Relaxed structures from a DFT study of Ti on C's site at the 90° Shockley partial in C (Fd-3m)

They can include metastable forms and reference structures, such as a clean host or a free molecule. Learned potentials proposed many of the starting structures, and made any amorphous part.

The defect in the dipole's cell (C575Ti), relaxed in r2SCAN:
576
Lattice="12.3639 -12.4029 0.0097 13.8274 12.4029 -0.0127 0 0 10.0687" pbc="T T T"
C 12.922 -10.568 0.018
C 14.334 -10.038 0.019
C 9.914 -8.512 0.01
C 14.275 -8.495 0.013
C 11.363 -7.988 0.01
C 15.698 -7.966 0.009
C 11.34 -6.436 0.008
C 15.683 -6.442 0.006
C 12.797 -5.925 0.008
C 12.817 -4.38 0.006
C 17.135 -4.427 0.003
C 14.282 -3.877 0.004
C 18.579 -3.949 0.01
C 9.897 -3.838 0.003
C 18.597 -2.443 0.007
C 22.815 -2.413 0.01
C 9.96 -2.286 0.006
C 14.352 -2.333 0.002
C 20.031 -1.96 0.037
C 2.357 -1.813 0.018
C 11.477 -1.789 0.005
C 2.195 -0.247 0.036
C 11.63 -0.245 0.015
C 0.707 0.265 0.021
C 4.98 0.316 0.047
C 13.118 0.258 0.001
C 13.257 1.804 0.003
C 22.369 1.787 0.001
C 4.833 1.89 0.007
C 8.999 1.928 0.017
C 14.749 2.31 -0.002
C 23.809 2.338 0.001
C 10.432 2.376 0.006
C 10.487 3.9 0.005
C 14.819 3.857 -0.001
C 11.934 4.394 0.003
C 16.304 4.363 -0.003
C 7.636 5.944 -0.002
C 11.955 5.926 0.004
C 16.319 5.923 -0.002
C 9.076 6.439 0.013
C 13.4 6.44 0.001
C 17.787 6.45 -0.003
C 9.068 7.953 0.024
C 13.381 7.982 0.002
C 17.765 8.014 -0.004
C 10.494 8.467 0.004
C 14.819 8.506 0
C 14.754 10.053 0.002
C 11.847 10.548 -0.003
C 20.117 -0.508 0.06
C 8.776 0.446 0.173
C 7.273 0.457 0.842
C 6.946 1.943 1.139
C 7.662 -3.809 1.232
C 7.673 -2.23 1.202
C 9.263 -1.739 1.248
C 18.116 -0.401 1.224
C 22.046 -0.421 1.218
C 15.302 0.235 1.236
C 15.456 1.779 1.248
C 19.999 1.996 1.219
C 16.991 2.267 1.244
C 21.564 2.314 1.249
C 8.327 2.474 1.248
C 5.481 4.455 1.231
C 10.75 -10.581 1.273
C 12.175 -10.049 1.275
C 12.107 -8.503 1.271
C 16.423 -8.473 1.261
C 9.163 -7.994 1.268
C 13.542 -7.983 1.27
C 9.139 -6.431 1.263
C 13.522 -6.442 1.267
C 17.839 -6.444 1.254
C 19.283 -5.958 1.266
C 6.18 -5.93 1.265
C 10.607 -5.916 1.267
C 14.966 -5.931 1.265
C 19.282 -4.456 1.277
C 10.62 -4.36 1.265
C 14.986 -4.399 1.263
C 6.169 -4.342 1.257
C 12.102 -3.859 1.266
C 16.435 -3.908 1.261
C 20.706 -3.942 1.312
C 16.494 -2.377 1.257
C 20.694 -2.418 1.335
C 3.127 -2.32 1.276
C 12.171 -2.313 1.266
C 17.946 -1.91 1.262
C 22.114 -1.919 1.278
C 4.588 -1.76 1.283
C 13.66 -1.81 1.26
C 13.801 -0.266 1.253
C 4.435 -0.199 1.344
C 9.516 -0.19 1.31
C 2.891 0.292 1.306
C 10.974 0.282 1.281
C 24.745 0.25 1.26
C 11.104 1.83 1.267
C 2.711 1.854 1.27
C 12.569 2.327 1.263
C 4.1 2.401 1.26
C 17.037 3.834 1.252
C 12.638 3.87 1.261
C 21.529 3.875 1.257
C 8.347 3.958 1.257
C 9.785 4.425 1.262
C 14.105 4.377 1.258
C 18.529 4.353 1.257
C 9.797 5.937 1.267
C 14.126 5.924 1.259
C 18.532 5.933 1.257
C 11.235 6.44 1.263
C 15.586 6.441 1.257
C 11.22 7.967 1.264
C 15.564 7.995 1.258
C 12.645 8.494 1.26
C 17.018 8.53 1.257
C 12.586 10.036 1.259
C 13.999 10.568 1.259
C 13.855 12.139 1.26
Ti 20.207 0.226 1.753
C 7.37 -0.159 2.316
C 7.02 -1.697 2.45
C 6.205 2.468 2.435
C 12.926 -10.568 2.535
C 14.336 -10.036 2.536
C 9.913 -8.514 2.528
C 14.275 -8.496 2.529
C 11.364 -7.99 2.529
C 15.699 -7.972 2.525
C 6.921 -6.452 2.526
C 11.34 -6.438 2.526
C 15.683 -6.448 2.523
C 8.395 -5.914 2.519
C 12.797 -5.926 2.525
C 17.119 -5.947 2.518
C 12.817 -4.382 2.523
C 17.128 -4.439 2.524
C 8.396 -4.333 2.51
C 18.566 -3.973 2.533
C 14.28 -3.879 2.521
C 5.431 -3.815 2.522
C 9.891 -3.832 2.524
C 22.823 -2.412 2.538
C 9.943 -2.276 2.529
C 14.349 -2.336 2.517
C 5.389 -2.218 2.514
C 2.35 -1.816 2.53
C 11.47 -1.786 2.529
C 15.813 -1.845 2.513
C 15.953 -0.293 2.495
C 24.081 -0.286 2.526
C 2.189 -0.246 2.541
C 11.623 -0.244 2.543
C 17.44 0.161 2.47
C 22.587 0.2 2.503
C 0.713 0.265 2.528
C 13.121 0.259 2.526
C 17.681 1.722 2.511
C 13.261 1.804 2.519
C 22.359 1.783 2.517
C 4.808 1.94 2.526
C 8.967 1.877 2.515
C 14.754 2.308 2.511
C 19.273 2.263 2.532
C 23.809 2.334 2.515
C 10.417 2.353 2.522
C 19.266 3.839 2.548
C 10.478 3.89 2.52
C 14.822 3.856 2.513
C 6.202 3.963 2.472
C 11.931 4.387 2.519
C 16.308 4.362 2.511
C 20.766 4.369 2.523
C 7.632 4.452 2.508
C 11.952 5.922 2.519
C 16.322 5.925 2.513
C 7.637 5.951 2.519
C 9.078 6.44 2.527
C 13.399 6.437 2.517
C 17.795 6.455 2.515
C 9.072 7.95 2.543
C 13.38 7.98 2.518
C 17.776 8.029 2.513
C 10.497 8.467 2.529
C 14.817 8.504 2.516
C 14.751 10.051 2.516
C 11.853 10.546 2.522
C 18.567 -2.494 2.55
C 8.823 0.317 2.552
C 19.929 -1.944 2.713
C 5.029 0.444 2.698
C 19.512 -0.559 3.301
C 6.52 0.452 3.376
C 18.08 -0.481 3.687
C 6.849 1.931 3.67
C 10.749 -10.586 3.792
C 12.175 -10.051 3.793
C 12.106 -8.505 3.789
C 16.422 -8.468 3.788
C 9.161 -8.004 3.788
C 13.542 -7.985 3.788
C 9.137 -6.438 3.781
C 13.52 -6.445 3.785
C 17.841 -6.446 3.774
C 19.283 -5.957 3.788
C 6.178 -5.932 3.783
C 10.605 -5.92 3.783
C 14.963 -5.936 3.783
C 19.288 -4.458 3.799
C 10.62 -4.363 3.781
C 14.979 -4.408 3.782
C 6.168 -4.346 3.778
C 20.725 -3.973 3.826
C 12.102 -3.861 3.782
C 16.42 -3.921 3.782
C 7.657 -3.811 3.768
C 16.461 -2.403 3.785
C 3.118 -2.329 3.782
C 12.173 -2.316 3.782
C 7.665 -2.228 3.751
C 17.875 -1.967 3.787
C 22.091 -1.909 3.793
C 4.556 -1.761 3.779
C 13.66 -1.811 3.777
C 9.224 -1.739 3.808
C 13.801 -0.265 3.777
C 21.955 -0.341 3.774
C 4.287 -0.192 3.842
C 15.288 0.236 3.761
C 24.76 0.247 3.779
C 2.841 0.286 3.809
C 10.925 0.288 3.815
C 11.095 1.83 3.785
C 15.448 1.782 3.768
C 2.707 1.857 3.788
C 12.567 2.325 3.777
C 16.974 2.278 3.761
C 21.596 2.294 3.8
C 4.099 2.416 3.787
C 8.292 2.392 3.757
C 17.03 3.839 3.77
C 8.329 3.92 3.766
C 12.638 3.869 3.776
C 21.528 3.856 3.782
C 5.483 4.45 3.752
C 9.776 4.406 3.776
C 14.105 4.376 3.773
C 18.524 4.36 3.784
C 9.793 5.925 3.782
C 14.125 5.922 3.774
C 18.529 5.935 3.777
C 11.235 6.43 3.778
C 15.585 6.438 3.773
C 11.223 7.955 3.78
C 15.563 7.991 3.773
C 12.648 8.488 3.777
C 17.014 8.525 3.772
C 12.592 10.031 3.777
C 14.006 10.566 3.777
C 13.87 12.138 3.776
C 20.717 -2.477 3.871
C 9.37 -0.194 3.856
C 20.146 1.721 3.863
C 20.487 0.146 4.1
C 6.428 -0.178 4.83
C 9.911 -8.522 5.048
C 14.276 -8.495 5.048
C 11.362 -7.992 5.048
C 15.699 -7.965 5.044
C 6.918 -6.458 5.043
C 11.338 -6.44 5.044
C 15.684 -6.441 5.042
C 8.393 -5.923 5.036
C 12.795 -5.927 5.043
C 17.125 -5.938 5.036
C 12.814 -4.382 5.042
C 17.139 -4.421 5.042
C 8.399 -4.346 5.026
C 14.277 -3.879 5.04
C 5.399 -3.844 5.036
C 9.895 -3.841 5.038
C 22.826 -2.429 5.047
C 5.341 -2.29 5.027
C 9.958 -2.287 5.041
C 14.343 -2.335 5.039
C 11.475 -1.79 5.039
C 15.807 -1.845 5.034
C 6.795 -1.723 4.962
C 15.97 -0.296 5.007
C 24.091 -0.292 5.03
C 11.629 -0.245 5.048
C 17.497 0.172 4.973
C 22.642 0.18 5.01
C 13.114 0.258 5.034
C 17.686 1.729 5
C 13.256 1.804 5.035
C 22.375 1.76 5.05
C 4.833 1.89 5.042
C 14.748 2.31 5.029
C 23.812 2.329 5.045
C 6.207 2.447 4.967
C 10.432 2.375 5.038
C 19.264 3.819 5.039
C 10.487 3.899 5.037
C 14.819 3.856 5.031
C 6.197 3.951 5
C 7.631 4.438 5.023
C 11.935 4.393 5.035
C 16.303 4.362 5.03
C 20.755 4.354 5.036
C 7.637 5.939 5.032
C 11.955 5.924 5.037
C 16.318 5.921 5.031
C 9.08 6.427 5.046
C 13.401 6.438 5.034
C 17.787 6.449 5.033
C 13.382 7.979 5.036
C 17.765 8.013 5.03
C 10.502 8.454 5.038
C 14.82 8.504 5.034
C 14.756 10.051 5.037
C 11.856 10.538 5.034
C 12.925 -10.569 5.055
C 14.336 -10.038 5.054
C 18.589 -3.94 5.056
C 18.621 -2.416 5.069
C 2.359 -1.814 5.053
C 2.197 -0.247 5.073
C 0.713 0.264 5.06
C 4.98 0.316 5.082
C 8.999 1.927 5.051
C 19.252 2.229 5.052
C 9.076 7.932 5.061
C 20.079 -1.955 5.169
C 8.776 0.446 5.206
C 20.437 -0.463 5.508
C 7.273 0.457 5.876
C 7.673 -2.231 6.236
C 21.905 -0.456 6.166
C 6.947 1.941 6.173
C 10.751 -10.588 6.31
C 12.175 -10.052 6.311
C 12.107 -8.505 6.306
C 16.423 -8.474 6.296
C 9.147 -8.025 6.303
C 13.542 -7.984 6.305
C 9.127 -6.447 6.298
C 13.522 -6.443 6.301
C 17.839 -6.448 6.288
C 19.283 -5.968 6.299
C 6.178 -5.933 6.299
C 10.601 -5.925 6.301
C 14.966 -5.93 6.3
C 19.288 -4.472 6.31
C 10.616 -4.365 6.3
C 14.985 -4.397 6.298
C 6.168 -4.343 6.291
C 20.721 -3.987 6.348
C 12.099 -3.862 6.3
C 16.435 -3.903 6.297
C 7.661 -3.811 6.266
C 16.491 -2.367 6.293
C 3.127 -2.32 6.31
C 12.166 -2.315 6.301
C 22.119 -1.958 6.311
C 17.94 -1.896 6.3
C 4.588 -1.76 6.318
C 13.653 -1.811 6.296
C 9.263 -1.739 6.282
C 13.79 -0.265 6.289
C 18.072 -0.333 6.254
C 9.516 -0.19 6.345
C 15.28 0.236 6.273
C 24.739 0.243 6.296
C 2.892 0.292 6.342
C 10.974 0.282 6.316
C 11.103 1.83 6.301
C 15.445 1.781 6.283
C 2.712 1.853 6.305
C 21.537 2.217 6.303
C 12.569 2.328 6.297
C 16.974 2.274 6.281
C 4.1 2.4 6.295
C 8.328 2.472 6.282
C 17.03 3.835 6.286
C 21.492 3.821 6.292
C 12.638 3.869 6.295
C 8.347 3.955 6.292
C 18.526 4.345 6.296
C 9.787 4.42 6.296
C 14.104 4.377 6.292
C 5.48 4.452 6.265
C 9.801 5.928 6.302
C 14.125 5.923 6.293
C 18.53 5.93 6.29
C 11.237 6.435 6.298
C 15.585 6.441 6.291
C 11.224 7.961 6.3
C 15.564 7.995 6.292
C 12.648 8.489 6.296
C 17.018 8.531 6.291
C 12.589 10.03 6.294
C 14.001 10.565 6.295
C 13.854 12.136 6.298
C 20.719 -2.496 6.389
C 4.436 -0.199 6.379
C 19.893 1.698 6.352
C 19.524 0.148 6.481
C 7.371 -0.159 7.35
C 8.395 -4.336 7.543
C 5.389 -2.218 7.548
C 15.807 -1.841 7.547
C 7.02 -1.696 7.484
C 15.935 -0.289 7.532
C 24.038 -0.295 7.534
C 17.391 0.18 7.5
C 22.499 0.193 7.504
C 22.34 1.761 7.539
C 14.75 2.31 7.548
C 23.799 2.322 7.546
C 6.205 2.466 7.469
C 14.819 3.858 7.549
C 6.202 3.96 7.506
C 7.632 4.447 7.543
C 16.304 4.364 7.547
C 16.32 5.927 7.547
C 17.793 6.46 7.545
C 17.775 8.032 7.545
C 12.925 -10.569 7.569
C 14.336 -10.037 7.57
C 9.906 -8.526 7.56
C 14.275 -8.497 7.563
C 11.36 -7.995 7.561
C 15.699 -7.973 7.559
C 6.917 -6.457 7.556
C 11.337 -6.442 7.559
C 15.683 -6.448 7.557
C 8.391 -5.919 7.552
C 12.796 -5.928 7.559
C 17.119 -5.947 7.551
C 12.815 -4.383 7.558
C 17.13 -4.439 7.554
C 18.569 -3.978 7.557
C 14.279 -3.878 7.555
C 5.431 -3.813 7.555
C 9.89 -3.834 7.558
C 18.583 -2.495 7.56
C 22.825 -2.413 7.572
C 9.942 -2.277 7.563
C 14.345 -2.336 7.552
C 2.349 -1.816 7.565
C 11.468 -1.786 7.565
C 2.188 -0.247 7.576
C 11.621 -0.243 7.579
C 0.71 0.264 7.562
C 8.823 0.317 7.587
C 13.116 0.26 7.563
C 17.654 1.737 7.56
C 13.258 1.804 7.555
C 4.808 1.939 7.561
C 8.967 1.877 7.55
C 19.245 2.245 7.592
C 10.418 2.352 7.558
C 19.258 3.828 7.567
C 10.479 3.888 7.556
C 11.931 4.387 7.555
C 20.754 4.356 7.55
C 7.638 5.944 7.553
C 11.953 5.921 7.556
C 9.082 6.426 7.564
C 13.399 6.437 7.553
C 9.078 7.926 7.577
C 13.38 7.979 7.553
C 10.499 8.46 7.565
C 14.817 8.503 7.551
C 14.751 10.05 7.551
C 11.849 10.543 7.552
C 19.968 -1.967 7.652
C 5.029 0.444 7.733
C 19.632 -0.472 7.879
C 6.52 0.452 8.411
C 18.129 -0.463 8.626
C 6.849 1.93 8.705
C 10.742 -10.586 8.82
C 12.171 -10.053 8.824
C 12.105 -8.506 8.821
C 16.421 -8.469 8.822
C 9.159 -8.003 8.816
C 13.541 -7.985 8.821
C 9.136 -6.437 8.812
C 13.521 -6.444 8.818
C 17.84 -6.448 8.807
C 19.282 -5.96 8.819
C 6.177 -5.928 8.812
C 10.605 -5.919 8.816
C 14.964 -5.934 8.816
C 19.285 -4.463 8.824
C 10.62 -4.363 8.815
C 14.983 -4.403 8.814
C 6.168 -4.344 8.809
C 20.721 -3.975 8.84
C 12.103 -3.86 8.816
C 16.427 -3.914 8.811
C 7.657 -3.81 8.801
C 16.478 -2.389 8.805
C 3.117 -2.329 8.816
C 12.173 -2.315 8.817
C 7.665 -2.227 8.784
C 17.909 -1.949 8.788
C 22.08 -1.9 8.821
C 4.556 -1.761 8.813
C 13.661 -1.81 8.813
C 9.224 -1.739 8.842
C 13.801 -0.264 8.814
C 21.931 -0.33 8.8
C 15.288 0.238 8.8
C 24.733 0.248 8.799
C 2.84 0.286 8.843
C 20.115 1.746 8.841
C 11.094 1.831 8.821
C 15.445 1.785 8.809
C 2.707 1.857 8.822
C 12.567 2.326 8.814
C 16.967 2.282 8.807
C 21.582 2.298 8.81
C 4.099 2.416 8.821
C 8.292 2.392 8.793
C 17.027 3.845 8.806
C 8.329 3.92 8.802
C 12.637 3.869 8.812
C 21.525 3.86 8.806
C 5.482 4.449 8.785
C 9.776 4.405 8.814
C 14.104 4.376 8.809
C 18.518 4.379 8.803
C 9.793 5.924 8.82
C 14.125 5.923 8.81
C 18.526 5.944 8.801
C 11.234 6.432 8.816
C 15.584 6.439 8.808
C 11.221 7.958 8.817
C 15.562 7.992 8.808
C 12.646 8.491 8.813
C 17.013 8.526 8.806
C 12.588 10.036 8.811
C 14.002 10.568 8.81
C 13.858 12.138 8.803
C 20.704 -2.481 8.855
C 4.286 -0.193 8.876
C 9.37 -0.194 8.891
C 20.44 0.174 8.9
C 10.925 0.288 8.851
C 6.428 -0.178 9.865
C 6.795 -1.723 9.996
C 15.997 -0.295 10.031
C 17.567 0.172 10.004
C 17.713 1.734 10.04
C 19.273 2.3 10.046
C 6.207 2.448 10.002
C 19.258 3.862 10.039
C 6.197 3.952 10.035
C 6.922 -6.447 10.072
C 8.397 -5.915 10.068
C 17.123 -5.94 10.068
C 8.401 -4.342 10.059
C 5.4 -3.844 10.07
C 5.341 -2.29 10.062
C 15.824 -1.841 10.062
C 24.082 -0.28 10.057
C 22.615 0.205 10.053
C 7.631 4.441 10.058
C 20.762 4.38 10.059
